DFT results

[r2SCAN] PtTa gate on a-Al2O3 (remark: a learned potential made the glass): work function of the parted electrode = 4.35 eV, unrelaxed work of separation = 2.45 J/m²